Simulation summary

The nearest metal to an H on metal at an O vacancy holding one H (charge -1; with two electrons trapped on metals) in amorphous In-Ga-Zn-O (In:Ga:Zn = 1:3:2) was studied in LAK ΔSCF on r²SCAN geometries (remark: not checked against measurements; a learned potential made the glass; some sites may ionize in a larger cell; some sites aren't minima in HSE06; some sites include a lasting rearrangement of the glass; most sites are probably less stable than at charge +1), where its Zn 2p XPS BE shift variability between sites where the probed atom is Zn (1 SD, n = 6) equals 0.25 eV. Ru2B3 in No. 194 was studied in PBEsol (remark: not checked against measurements), where its combined area of the spin-up and spin-down Fermi surfaces equals 20.8 Å⁻², its average carrier speed at the Fermi level equals 6.97 ×10⁵ m/s and its density of states at the Fermi level equals 0.193 states/(eV atom). Within HSE06, a Ga dangling bond (backed by three As) near the interface of HfO2 on GaAs(110) (0.9 Å into the GaAs from interface 1, the upper (110) face of GaAs against HfO2) (remark: one site in one model; this method failed its lab check on Si and SiC) is found to have an ET,vert(+1→0) − EV(GaAs) of 1.57 eV, a relaxation energy after the vertical transition from charge +1 to 0 of 0.54 eV, an ET,vert(0→+1) − EV(GaAs) of 0.34 eV, a relaxation energy after the vertical transition from charge 0 to +1 of 0.69 eV and a mass-weighted atomic displacement on charge capture or emission, ΔQ (+1/0) of 5.4 amu^½ Å. Within B2GP-PLYP-D3(BJ)//ωB97X-D3(BJ), ion-pair production in the gas phase (e + MoHF → MoF⁺ + H⁻ + e) (remark: not checked against measurements) is found to have a thermodynamic energy threshold E_thr at 0 K of 9.92 eV. a 3-layer stack of H-MoTe2 in AbA CaC AbA stacking (sites lettered from the bottom, anions in capitals, in an applied vertical field D/ε0, positive upward, atoms held fixed, steps are vacuum above minus below, without the applied field's own drop) was studied in HSE06 on r²SCAN+rVV10 geometries (remark: not checked against measurements), where its dipole potential step at E_ext = -2 V/nm equals -3747.0 mV, its dipole potential step at E_ext = 0 V/nm equals 0.0 mV and its dipole potential step at E_ext = 2 V/nm equals 3746.9 mV. Within PBEsol + Boltzmann transport, a thin melt-quenched Ru film on CsCl-structured RhAl(110) (layer of 32 atoms per nm², mean of 2 samples, 100 Å² surface cell) (remark: the same calculation in r2SCAN missed its lab check on pure metals; a learned potential made the layer; so thin a layer can crystallize, which makes the result depend on the cell; a wider cell would probably scatter more) is found to have a 1 - p (0 for a specular surface) of 0.314, a resistivity size-effect coefficient per surface, Δρ × t, thick-film limit, average over current directions of 8.71 μΩ cm nm, a Δρ·d per surface, thick-film limit, I ∥ [001] of 7.52 μΩ cm nm and a Δρ·d per surface, thick-film limit, I ∥ [1-10] of 9.80 μΩ cm nm. Fe on Si's site in 4H-SiC in P63mc (4H polytype, charge -2, spin 2, on the hexagonal site of Si, about Cs symmetry, nucleus: Fe with 4 C at 2.04 to 2.05 Å, part of the defect and with the most spin) was studied in DD-PBE0 on HSE06 geometries (remark: transition-metal guests' couplings missed their lab check; sensitive to the k-mesh; the orbital term is left out, and may be large), where its ⁵⁷Fe Fermi contact coupling equals -9.43 MHz and its axial component T of the ⁵⁷Fe hyperfine tensor (A∥ = a_iso + 2T) equals 5.17 MHz. the gas-phase addition MoOF4 + BH3 → MoH(BH2O)F4 was studied in transition-state theory with Eckart tunneling on ωB97M-V//ωB97X-D3(BJ) (remark: not checked against measurements; may be far slower at low pressure), where its decadic logarithm of the reaction rate constant in cm³ per molecule per second at 100 °C in the high-pressure limit equals -17.0, its decadic logarithm of the reaction rate constant in cm³ per molecule per second at 200 °C in the high-pressure limit equals -16.1, its decadic logarithm of the reaction rate constant in cm³ per molecule per second at 300 °C in the high-pressure limit equals -15.5 and its decadic logarithm of the reaction rate constant in cm³ per molecule per second at 400 °C in the high-pressure limit equals -15.1. Within r²SCAN on r²SCAN+rVV10 geometries, an O atom (in ClMoO2; bonded to Mo, and to 2 Cu of the surface) of reacted MoO2Cl2 (split into ClMoO2 (on Cu) and Cl (on Cu)) on bare Cu(100) slab (coverage 0.99 per nm²) (remark: other products may be lower) is found to have a Bader charge on O in the ground state of -0.97 e, a final-state partial charge on O from Bader analysis, including the charge of the core hole of -0.70 e and a Bader electron gain ΔN of the adsorbate in response to core ionization (overestimates the transferred charge) of 0.87. Within ωB97X-D3(BJ), gaseous IrMeF3⁺ (singlet, cation of: trifluoro(methyl)iridium) is found to have a distance between Ir and C of 2.046 Å, a central atom–ligand distance d(Ir–F) of 1.789 Å, a smallest C–Ir–F valence angle of 94 °, a largest C–Ir–F bond angle of 95 °, a smallest angle subtended at iridium by two bonded fluorine atoms of 119 ° and a maximum F–Ir–F valence angle of 120 °. Within PBE0-D3(BJ)/SMD//B3LYP-D4, the aqueous cleavage of the Si-N bond of Si(NH2)2F-NHSiH3 (a cluster model of silicon nitride) by water (1 further explicit water, in pure water, associative path) (remark: this method missed its lab check; ωB97M-V's Si-N barriers are far below those from measured etch rates) is found to have a Gibbs free energy of activation ΔG‡ at 25 °C for the greatest climb from the reactants or any previously reached minimum of 64.8 kJ mol⁻¹ and a common logarithm of the transition-state theory (TST) rate per bond per second in pure water at 25 °C of 1.4. The reaction SiH3CH3(g) → SiH2CH3* + H* (dissociative adsorption) at two neighbouring atoms of a step's edge (bare Si and bare Si) on otherwise hydrogen-covered silicon (001)-(2×1) surface with SB steps in the nonrebonded configuration (4.73 nm² cell) was studied in transition-state theory on HSE06-D3(BJ)//r²SCAN+rVV10 (remark: r2SCAN+rVV10 missed its lab check on barriers; a spin crossing wasn't calculated), where its log10 of the gas-surface reaction rate in s⁻¹ per free site at a reactant gas pressure of 1 Torr and 400 °C equals 3.4, its log10 of the gas-surface reaction rate in s⁻¹ per free site at a reactant gas pressure of 1 Torr and 600 °C equals 3.0, its log10 of the gas-surface reaction rate in s⁻¹ per free site at a reactant gas pressure of 1 Torr and 800 °C equals 2.9, its log10 of the gas-surface reaction rate in s⁻¹ per free site at a reactant gas pressure of 1 Torr and 1000 °C equals 2.8, its common logarithm of the rate constant in s⁻¹ for the adsorbed reactant to cross the barrier at 400 °C equals 11.2 and its common logarithm of the rate constant in s⁻¹ for the adsorbed reactant to cross the barrier at 600 °C equals 11.4.